Within HSE, Pb3ZrHf2O9 in P4/mmm is found to have a theoretical electronic band gap of 3.5 eV. Within HSE06@PBE, tetragonal MgCdTe2 in I-42d is found to have a theoretical electronic band gap of 2.3 eV.